Calculated properties

formula  symmetry  functional  mean Bader basin volume (Mn) [Å³]  mean Bader basin volume (Pt) [Å³]  mean Bader basin volume (Ga) [Å³]
MnPt2Ga2  Pmmn  r2SCAN meta-GGA  11.5  21.6  13.6